formula	space group	system	method	result
hexagonal yttrium heptatantalate (YTa$_{7}$O$_{19}$)	No. 188	for T = 300 K	r2SCAN meta-GGA	frequency below which heat is carried in 100 nm grains (50%) 63 cm-1; frequency below which heat is carried in 100 nm grains (90%) 314 cm-1
ErNiSi3	Cmmm	-	r2SCAN meta-GGA	vibrational free energy (50 K) 46 meV/atom; vibrational free energy (100 K) 43 meV/atom; vibrational free energy (200 K) 31 meV/atom; vibrational free energy (298 K) 8 meV/atom; vibrational free energy (600 K) -100 meV/atom; vibrational free energy (1000 K) -302 meV/atom